DFT results

Fe8Ni4P5 (I4/m, No. 87) / GGA-PBE / largest local magnetic moment (spin contribution) 1.130 μB
GeSb2Se4, two-dimensional (2D) nanosheet / PBE0@PBE / theoretical E_gap 0.9 eV
GeBiSbSe4 (I-4m2, No. 119) / GGA-PBE / average volume per atom 27 A^3/atom
Mg2AsI (R3m, No. 160) / LDA / average volume per atom 30 A^3/atom
CdHgMg2Se4 (Pmm2, No. 25) / GGA-PBE / largest Cd–ligand distance in the first coordination shell 2.679 Å
MgZr2O5 (Cmcm, No. 63), -0.75% equibiaxial strain in (001) / MACE-MPA-0 (machine-learned potential) / average volume per atom 14 A^3/atom
Li4AgInSn2 (R-3m, No. 166) / PET-OMat-S (machine-learned potential) / Hill shear modulus 13.35 GPa / Young's modulus E in the Hill approximation 35.77 GPa / elastic stiffness constant C11 72.37 GPa / elastic stiffness constant C12 25.31 GPa / elastic stiffness constant C13 14.16 GPa / elastic stiffness constant C33 83.14 GPa
EuPbTi2O6 (P4/mmm, No. 123) / MACE-MPA-0 (machine-learned potential) / formation energy -2.9 eV per atom
Cs6ZnSnSe6 (Cm, No. 8), in the Cs6ZnSnS6 lattice / GGA-PBEsol / nearest-neighbor distance averaged over all atoms 2.839 Å / average distance from the Se site to its first coordination shell 2.498 Å
Ru2RhNiAl4 (R-3m, No. 166) / GGA-PBE / average volume per atom 13 A^3/atom
C14 HfAl2 (P63/mmc) / MACE-MPA-0 (machine-learned potential) / average volume per atom 17 A^3/atom
Ni4AgCuSn2 (R-3m, No. 166) / r²SCAN / average volume per atom 14 A^3/atom
TaSnS4 (Cmmm) / MACE-MPA-0 (machine-learned potential) (remark: doubtful: it relaxed to a cell whose proportions differ from the given one's by over 8%) / min. optical phonon freq. at Γ (imag. as negative) -52.83 1/cm
Mo4S4Se3Te (P3m1), +1.5% biaxial strain in the (0001) plane / PBE+D3(BJ) / lattice parameter a 3.285 Å / unit-cell parameter c 24.86 Å / theoretical density 6.264 g cm⁻³ / nearest-neighbor distance averaged over all atoms 2.472 Å / shortest S–neighbor distance in the first coordination shell 2.411 Å / largest S–ligand distance in the first coordination shell 2.423 Å
Ga3ScO6 (R3) / r²SCAN / theoretical E_gap 4.1 eV
In2Ga2N3F3 (R3, No. 146) / PET-MAD-S 1.6 (machine-learned potential) / B_0 94 GPa